Simulation summary

At the MS1 level, Lu2S3 (R-3m, #166) (+2% biaxial strain in the (0001) plane) shows a hole mass (harmonic mean over directions) of 0.898 m_e.

According to r2SCAN, TiSe (P63/mmc, #194) has a formation energy of -1.22 eV/atom. In the lab, TiSe (phase not stated) shows a formation enthalpy of -222 kJ/mol (298.15 K, provisional value, uncertainty 42 kJ/mol, phase homogeneity range uncertain, calorimetry).

At the HSE06 level, PbHgCu2Se2Te2 (C2, #5) (-2% uniaxial strain along [001]) shows a calculated band gap of 0.00 eV.

According to r2SCAN+D3(BJ), AgSb2Br12 (P-1, #2) (+1.2% biaxial strain in the (001) plane) has a lattice constant a of 6.840 Å, a lattice constant b of 7.124 Å, a lattice constant c of 11.16 Å, a density of 4.673 g/cm³, a mean distance to the nearest neighbour of 2.566 Å and a shortest distance from Br to its first shell of neighbours of 2.512 Å.

At the r2SCAN level, CoPtSn8 (C222) shows a density of states within about 0.2 eV of the Fermi level of 0.389 states/eV per atom.

According to PBEsol, NbIrAgAl (P42/mmc) has a volume of 15.7 Å³/atom.

At the PBEsol+DMFT level, Pd2NiSi4 (C2/m) shows a largest lasting moment of a d shell in the paramagnet of 0.028 μB, a largest instantaneous moment of a d shell of 0.971 μB and a mass enhancement of the quasiparticles of 1.040.

According to MACE-MPA-0 (machine-learned potential), NbSc2KO6 (R3, #146) (remark: without LO-TO splitting) has a highest zone-center phonon frequency of 663 cm-1.

At the r2SCAN+rVV10 level, Pb2Li2STeF2 (P4mm) shows a density of 6.636 g/cm³, a mean distance to the nearest neighbour of 2.515 Å and a lattice constant a of 4.125 Å.

According to optB86b-vdW, AgRh7 (Fm-3m, #225) (-2.4% biaxial strain in the (001) plane) has a density of states within about 0.2 eV of the Fermi level of 1.545 states/eV per atom.

At the r2SCAN level, Al5Co4Ir (P4/mmm, #123) shows a density of states within about 0.2 eV of the Fermi level of 0.404 states/eV per atom, a shear modulus (Hill average) of 134.5 GPa, a Young's modulus (Hill average) of 332.0 GPa, an elastic constant C11 of 346.3 GPa, an elastic constant C12 of 146.7 GPa and an elastic constant C13 of 130.7 GPa.

At the AM05 level, Sc2O3 (R-3, #148) (remark: doubtful: it includes the strain energy of another functional's geometry) shows a formation energy of -3.46 eV/atom. As measured, Sc2O3 (cubic, Ia-3) has a formation enthalpy of -1908.3 kJ/mol (298 K).

According to r2SCAN, AlIn3ScN5 (R3m, #160) has a mean electron effective mass of 0.16 m_e.

According to HISS, RuCu8 (I4/mmm, #139) has a density of states within about 0.2 eV of the Fermi level of 0.265 states/eV per atom.

At the PET-MAD-S 1.6 (machine-learned potential) level, Ir4ZnGa3 (P4/mmm) shows an elastic constant C44 of 97.59 GPa, a Poisson's ratio (Hill average) of 0.298, a longitudinal speed of sound in a polycrystal of 4.698 km/s, a transverse speed of sound in a polycrystal of 2.519 km/s and an elastic Debye temperature of 350.3 K.

According to PBEsol, CoUSb2 (P4/nmm, #129) (remark: not the ground state) has an elastic constant C13 of 61.10 GPa, an elastic constant C33 of 148.3 GPa, an elastic constant C44 of 26.52 GPa, a largest spin moment on one atom of 1.185 μB, a Poisson's ratio (Hill average) of 0.325 and a longitudinal speed of sound in a polycrystal of 3.811 km/s.

At the HSE06 level, AlCd3Ni4 (I4/mmm, #139) (on the lattice of Pd4Cd3Al) shows a density of states within about 0.2 eV of the Fermi level of 0.456 states/eV per atom, an elastic constant C11 of 73.62 GPa, an elastic constant C12 of 26.18 GPa, an elastic constant C13 of 48.72 GPa, an elastic constant C33 of 55.32 GPa and an elastic constant C44 of 26.63 GPa.

According to CAM-B3LYP, C8H6S2 (P21/c, #14) (remark: doubtful: the k-points may have missed a band edge, or a crossing of bands) has a calculated band gap of 6.24 eV.

At the HSE12 level, Mn2TiSe6 (P-3m1, #164) shows a calculated band gap of 0.00 eV.

At the HSE06 level, KSbSe2 (P4/mbm, #127) shows a calculated band gap of 0.00 eV.

According to mBEEF, SnLa4AsTe2 (P2/m, #10) has a density of states within about 0.2 eV of the Fermi level of 0.358 states/eV per atom.

At the r2SCAN+D3(BJ) level, C28H18N2O2 (P21/c) (at 6 GPa) shows a longest distance from H to its first shell of neighbours of 1.080 Å and a change in volume of -18.38 %.

According to LDA, YGeNO2 (Imma, #74) (remark: doubtful: it includes the strain energy of another functional's geometry) has a formation energy of -2.17 eV/atom.

At the HSE06 level, BaFePtP2 (F222) (-4.5% uniaxial strain along [110]) (remark: doubtful: it relaxed to a cell whose proportions differ from the given one's by over 8%) shows a volume of 20.2 Å³/atom.